{"formula": "CdRb2Cl2Br2", "sg": "I4/mmm", "case": "neutral Rb vacancy, 35-atom cell", "xc": "r2SCAN", "theoretical largest energy gap near the Fermi level [eV]": 3.441, "theoretical HOMO-LUMO gap [eV]": 0.000}
{"formula": "Zn3Cd3SSe5", "sg": "P1", "case": "neutral Se vacancy (site 2 of 5), 24-atom cell", "xc": "vdW-DF3-opt1", "theoretical largest energy gap near the Fermi level [eV]": 1.170, "theoretical HOMO-LUMO gap [eV]": 1.170}
{"formula": "Ba2LuSbO6", "sg": "Fm-3m", "xc": "HISS", "theoretical largest energy gap near the Fermi level [eV]": 6.455, "theoretical HOMO-LUMO gap [eV]": 6.455}
{"formula": "wakefieldite (VYO4)", "measured": "band gap 3.8 eV", "xc": "HSE06", "theoretical largest energy gap near the Fermi level [eV]": 4.448, "theoretical HOMO-LUMO gap [eV]": 4.448}
{"formula": "W2Ag2O7", "sg": "P-1", "case": "Mo on the W site (5-fold site), 1 in 8", "xc": "GW (G0W0@PBEsol)", "theoretical largest energy gap near the Fermi level [eV]": 2.554, "theoretical HOMO-LUMO gap [eV]": 2.554}
{"formula": "SrBi2O4", "sg": "C2/m", "case": "Pd substituting for Bi (site 2 of 2), 12.5% Pd", "xc": "HSE06", "remark": "doubtful", "theoretical largest energy gap near the Fermi level [eV]": 1.732}
{"formula": "ZrSnSe4", "sg": "Cmc21", "xc": "MVS", "theoretical largest energy gap near the Fermi level [eV]": 0.856, "theoretical HOMO-LUMO gap [eV]": 0.856}
{"formula": "CrAsSe", "sg": "Pca2_1", "case": "neutral Se vacancy, 24-atom cell", "xc": "HSE06", "theoretical largest energy gap near the Fermi level [eV]": 0.407, "theoretical HOMO-LUMO gap [eV]": 0.407, "total magnetization of the cell [Bohr magnetons]": 24, "largest local magnetic moment (spin contribution) [Bohr magnetons]": 3.420}
{"formula": "lithium niobite (NbLiO2)", "case": "Mn on the Nb site, 1 in 8", "xc": "HSEsol", "remark": "doubtful", "theoretical largest energy gap near the Fermi level [eV]": 0.493}
{"formula": "KCuS", "sg": "P63/mmc", "case": "neutral Cu interstitial, 24-atom cell", "xc": "HISS", "remark": "doubtful", "theoretical largest energy gap near the Fermi level [eV]": 1.097}
{"formula": "RbGeO6I", "sg": "P312", "case": "neutral Ge interstitial, 27-atom cell", "xc": "OFR2", "theoretical largest energy gap near the Fermi level [eV]": 2.149, "theoretical HOMO-LUMO gap [eV]": 2.149}
{"formula": "In5PAs2Sb2", "sg": "Imm2", "case": "Al on the In site (next to 2 P and 2 Sb), 20% Al", "xc": "HSE12", "theoretical largest energy gap near the Fermi level [eV]": 0.922, "theoretical HOMO-LUMO gap [eV]": 0.922}
{"formula": "Li2B2S5", "sg": "Cmcm", "case": "Bi substituting for S (site 1 of 3), 1 in 30", "xc": "LDA", "remark": "doubtful", "theoretical largest energy gap near the Fermi level [eV]": 1.399}
{"formula": "SnZr2HfSe8", "sg": "P-3m1", "case": "vanadium on the Sn site, 1 in 4", "xc": "DSH", "remark": "doubtful: the moment doesn't fit the electron count, so bands are partly filled on this k-mesh", "theoretical largest energy gap near the Fermi level [eV]": 0.620, "theoretical HOMO-LUMO gap [eV]": 0.000, "total magnetization of the cell [Bohr magnetons]": 1.5, "largest local magnetic moment (spin contribution) [Bohr magnetons]": 1.930}
{"formula": "AlIn7PAs7", "sg": "Pmm2", "case": "neutral As vacancy (site 2 of 7), 32-atom cell", "xc": "HSE06", "theoretical largest energy gap near the Fermi level [eV]": 0.466, "theoretical HOMO-LUMO gap [eV]": 0.000}
{"formula": "palmierite-type V2Sr3O8", "measured": "optical gap 3.85 eV (rhombohedral, fundamental absorption boundary, optical absorption)", "xc": "RS-DDH", "theoretical largest energy gap near the Fermi level [eV]": 6.306, "theoretical HOMO-LUMO gap [eV]": 6.306}